1. monoclinic Ga24Ge5SiO48 (space group P2/m), (101) surface: r²SCAN surface energy σ 0.91 J/m^2
2. CuAu-ordered InCuTe2, (001) surface: r²SCAN surface energy σ 0.27 J/m^2